We ran DFT-LDA on Ag2As2S3TeSe2 (No. 8) (remark: doubtful: the cell and its end members may not have kept one structure) and found that its mixing energy relative to Ag2As2S3Te3 and Ag2As2S3Se3 in the Cm structure is -0.463 meV/atom.